{"compound": "4H-SiC", "space_group": "P63mc", "system": "As on Si's site next to vanadium (V, which isn't a vacancy) on Si's site, 4H polytype, charge 0, spin 1, on the hexagonal site of Si and the quasi-cubic site of Si, about Cs symmetry, nucleus: Si with 4 C at 1.85 to 1.90 Å, 3.02 Å from the atom with the most spin, mean of 2 alike", "method": "PBEsol on HSE06 geometries", "remark": "the isotropic part lacks core polarization", "isotropic ²⁹Si hyperfine coupling a [MHz]": -23.8, "axial ²⁹Si hyperfine coupling b (A∥ = a + 2b) [MHz]": -0.83}
{"compound": "diamond cubic Si", "system": "complex of a substitutional Pt impurity and a substitutional Bi impurity, charge 0, spin 1/2, about Cs symmetry, nucleus: Si with 4 Si at 2.35 to 2.36 Å, 3.47 Å from the atom with the most spin", "method": "DD-PBE0 on HSE06 geometries", "remark": "the ground state is unsure; the isotropic part lacks core polarization", "isotropic ²⁹Si hyperfine coupling a [MHz]": -18.6, "axial ²⁹Si hyperfine coupling b (A∥ = a + 2b) [MHz]": -2.93}